formula, space group, case, method, remark, surface energy [J m⁻²]
tetragonal Fr₂PtH₂, "I4/mmm, No. 139", "(100) surface plane, film thickness 4.4 Å", r2SCAN+SOC, doubtful: it includes the strain energy of another functional's geometry, 0.3
tetragonal YZrZn₂, "P4/mmm, No. 123", "(110) surface plane, film thickness 9.6 Å", GGA-PBEsol, -, 1.4